Computed values

With HSE06, we obtain for thortveitite-type Sc2Ge2O7 in C2/m a mean atomic volume of 12 Å³ per atom. With HSE06, we obtain for cubic aluminum nitride in F-43m, #216 (at 6 GPa) an electron effective mass m* of 0.36 m_e. Calculations on CdMnO3 in I4/mcm with r²SCAN (remark: not the ground state) yield a largest local spin magnetic moment μ_spin of 2.801 μ_B. Calculations on VGaF3 in Pm-3m, #221 (+2% biaxial strain in the (001) plane) with PBEsol+U yield a largest local spin magnetic moment μ_spin of 2.744 μ_B. Calculations on CdAlInS2Te2 in C2, #5 with PBEsol+D3(BJ) yield a calculated band gap E_g of 1.2 eV. Calculations on Mn6Zn7 in R-3m, #166 with GGA-PBEsol (remark: not the ground state; doubtful: the run may have ended in a false, metastable or unconverged electronic or spin state) yield a density of states N(E) averaged over approximately E_F ± 0.4 eV of 0.899 states/eV per atom, a spin polarization around the Fermi energy of -17.85 % and a largest local spin magnetic moment μ_spin of 3.303 μ_B. Calculations on LiRuNiGa in F-43m, #216 with TM yield a calculated band gap E_g of 0.0 eV. With HSE06, we obtain for VPd5Te in P4/mmm, #123 (+1.5% uniaxial strain along [001], other dimensions held) a calculated band gap E_g of 0.0 eV. With LDA, we obtain for Rb4Te3Se in Pm (-1.5% biaxial strain in the (001) plane) a calculated band gap E_g of 0.6 eV. With BEEF-vdW, we obtain for V6Ga2C in I4/mmm, #139 (+1.5% biaxial strain in the (100) plane, other dimensions held) a density of states N(E) averaged over approximately E_F ± 0.2 eV of 0.855 states/eV per atom. With GGA-PBEsol, we obtain for Lu2SbTe in Fd-3m, #227 (on the lattice of Y2SbTe) a density of states N(E) averaged over approximately E_F ± 0.4 eV of 0.392 states/eV per atom. With PBEsol+SOC, we obtain for Fe3CoPdNi in P4mm, #99 a density of states N(E) averaged over approximately E_F ± 0.2 eV of 1.089 states/eV per atom, a largest local spin magnetic moment μ_spin of 2.841 μ_B and a maximum absolute local orbital moment of 0.070 μ_B. With GGA-PBEsol, we obtain for AgCNSe in Pnnm, #58 a reciprocal of the direction-averaged inverse hole effective mass of 0.594 m_e. With GGA-PBEsol, we obtain for CrFe4Rh in F-43m, #216 (+2.25% biaxial strain in the (001) plane) (remark: doubtful) a density of states N(E) averaged over approximately E_F ± 0.2 eV of 0.842 states/eV per atom, a spin polarization around the Fermi energy of 12.85 %, a largest local spin magnetic moment μ_spin of 2.360 μ_B, a magnetocrystalline anisotropy energy (positive for an easy axis) of -0.031 meV per atom, a volumetric magnetocrystalline anisotropy K_mc (positive for easy axis, negative for easy plane) of -0.426 MJ/m³ and an orbital moment m_orb of the most strongly magnetic element of 0.009 μ_B. With r²SCAN, we obtain for A15 Cr3Pt (remark: doubtful: a missing or small moment may come from starting with too little spin, or none) an enthalpy of formation of 0.2 eV/atom. Calculations on Pb2CdSnTe4 in Imma, #74 (Imma order with 62% unlike pairs) with PET-OMat-S (machine-learned potential) yield a G_VRH of 17.52 GPa, a Young's modulus (Voigt–Reuss–Hill average) of 45.83 GPa, a highest zone-center phonon frequency of the computed cell of 116.5 cm^-1, a relative energy E_rel (reference: Cmmm ordering) of -9.890 meV per atom, a Poisson's ratio ν_H in the Hill approximation of 0.308 and a longitudinal sound speed in the polycrystalline material of 2.952 km s⁻¹. With GGA-PBEsol, we obtain for Ni3InSn3 in Cm, #8 a density of states N(E) averaged over approximately E_F ± 0.2 eV of 0.483 states/eV per atom. Calculations on IrPd2 in Pnma, #62 with PET-OMat-S (machine-learned potential) yield a G_VRH of 72.80 GPa, a Young's modulus (Voigt–Reuss–Hill average) of 194.5 GPa, a Poisson's ratio ν_H in the Hill approximation of 0.336, a longitudinal sound speed in the polycrystalline material of 4.439 km s⁻¹, a S-wave velocity of the polycrystalline material of 2.206 km s⁻¹ and an elastic Debye temperature θ_D of 299.0 K. With WC, we obtain for Sr3TaN3 in Cmcm, #63 a calculated smallest valence-to-conduction band gap at the same k-point of 1.219 eV. Calculations on Na2HfTaO6 in P4/mmm, #123 with MACE-MPA-0 (machine-learned potential) yield an elastic constant C44 of 49.94 GPa, a Poisson's ratio ν_H in the Hill approximation of 0.299, a longitudinal sound speed in the polycrystalline material of 6.384 km s⁻¹, a S-wave velocity of the polycrystalline material of 3.416 km s⁻¹ and an elastic Debye temperature θ_D of 478.6 K. With HSE12+SOC, we obtain for stannite Cu2HgGeS4 (-1% biaxial strain in the (100) plane) a calculated band gap E_g of 1.6 eV. In the lab, unstrained Cu2HgGeS4 (high-temperature orthorhombic, Pmn21) shows a band gap of 1.6 eV. With r2SCAN+rVV10, we obtain for C2H6Te2 in P2_12_12_1, #19 a calculated band gap E_g of 2.3 eV. With HISS, we obtain for CaAlCl5 in C2/c, #15 (on the lattice of CaTiCl5) a calculated smallest valence-to-conduction band gap at the same k-point of 5.719 eV. Calculations on Ti7Mn2 in C2/m, #12 with r²SCAN yield a density of states N(E) averaged over approximately E_F ± 0.2 eV of 0.905 states/eV per atom. Calculations on IrNi3Si2 in P-6m2 with PET-OMat-S (machine-learned potential) yield a frequency of the lowest Γ-point optical mode (negative values denote imaginary frequencies) of 28.48 cm^-1. Calculations on Co2Ag2CuRh in C2/m, #12 with GGA-PBEsol yield a volumetric mass density of 10.30 g/cm^3, an avg. NN distance r_NN of 2.517 Å, a unit-cell edge length a of 9.278 Å, a length of lattice vector b of 5.363 Å, a cell parameter along the c axis of 7.857 Å and a conventional unit cell angle β of 124.4 degrees. Calculations on AgAl2Se4 in P-42m, #111 (on the lattice of AgAl2Te4) with rMS-RPBEl yield a calculated band gap E_g of 0.0 eV. With HSE06+D3, we obtain for carbon dioxide (CO2) in P4_2/mnm, #136 a volumetric mass density of 1.608 g/cm^3, an avg. NN distance r_NN of 1.162 Å, a cell parameter along the c axis of 4.817 Å and a minimum C–neighbor distance d_min of 1.162 Å. Measurements on CO2 (solid, Pa-3) find a density of 1.6 g/cm³. With SevenNet-l3i5 (machine-learned potential), we obtain for LaCu2O4 in I4_1/a, #88 a frequency of the lowest Γ-point optical mode (negative values denote imaginary frequencies) of 122.0 cm^-1. With r²SCAN, we obtain for SrPdNiSi5 in Imm2, #44 (on the lattice of SrPdNiGa5) an avg. NN distance r_NN of 2.477 Å and an avg. 1NN shell distance (Si site) of 2.647 Å. With PBEsol+DMFT, we obtain for Ni3Fe2Co2 in Imm2, #44 a maximum PM-phase persistent d-shell moment of 2.177 μ_B and a maximum short-time (τ = 0) d-shell moment of 2.556 μ_B. Calculations on Kr in Fm-3m with r2SCAN+D3(BJ) yield a mean atomic volume of 45 Å³ per atom.